First-principles data

rev-vdW-DF2 gives star-C4 adsorbed on Ni/Si-terminated NiSi(111) (star-C4: three bare carbon atoms around a fourth) (remark: the surface itself rearranges) a shortest bond from adsorbate C to surface Si of 1.84 Å, a shortest bond from adsorbate C to surface Ni of 1.91 Å and a longest C-C bond length within the adsorbate of 1.47 Å.